Calculated properties

compound; space group; theory; ΔE (lowest other structure found in a search minus this crystal, both relaxed by MLIP only) [meV/atom]
YMg2F7; P-31m; a learned potential; -119
Li2NbH7; P1; a learned potential; 27
ScB2C; Cmmm; a learned potential; -67
K2CuIO6; Fm-3m; a learned potential; -145